First-principles data

Compound  Symmetry  Functional  Result
Na3Cu(NO3)(P2O7)·3H2O  P21/m  r²SCAN+U  maximum sphere-projected spin moment 0.75 μB; splitting between spin-up and spin-down bands averaged over the top 1 eV of filled states 0.010 eV; avg. spin splitting (CBM to CBM + 1 eV) 0.003 eV
Na3 O4 Pt1  P2/c  HSE06  size of the largest magnetic moment inside any platinum atomic sphere 0.34 μB; size of the largest magnetic moment inside any oxygen atomic sphere 0.20 μB
beta-oxalic acid (C2H2O4)  -  HSE06  calculated E_g 4.98 eV
Pr1 S6 Y3  P21/m  r2SCAN  average volume of praseodymium atoms by Bader partitioning 19.5 Å3; average volume of yttrium atoms by Bader partitioning 14.5 Å3; average volume of sulfur atoms by Bader partitioning 29.4 Å3
NdRh2Si2  I4/mmm  r2SCAN  interband imaginary permittivity ε″ at 3 eV 11; interband imaginary permittivity ε″ at 5 eV 7.3
Li3PuN3  I4/mmm  HSE06  calculated direct band gap 1.45 eV
F6 K1 P1  R-3  r2SCAN  r2SCAN-calculated gap in the absence of spin-orbit effects 8.61 eV
C24H36F3NO2  P1  r²SCAN with spin–orbit coupling  spin splitting ΔE_VB 0.00 meV; CB spin splitting 0.00 meV
Se4 Tl4 V1  I-42m  r²SCAN+rVV10  EFG tensor eigenvalue V_zz for V -1.95 ×10²¹ V/m²; η_Q(V) 0.00; magnitude of the V quadrupole coupling constant 2.45 MHz; highest zero-field quadrupole resonance frequency of the V nuclei 0.524 MHz; EFG tensor eigenvalue V_zz for Se -6.32 ×10²¹ V/m²; η_Q(Se) 0.34
C2H6AlCl3Se  Pbcm  r²SCAN+rVV10  average electron effective mass 1.30 m0
La1 Sc2 Y4  P1  r2SCAN  shortest Y–Sc bond length 3.11 Å; shortest Y–Y distance 3.41 Å; shortest La–Y bond length 3.49 Å; shortest La–Sc bond length 3.50 Å
F6 Hg1 K1 Rb1  P3m1  r2SCAN  net magnetization 0.00 Bohr magnetons per atom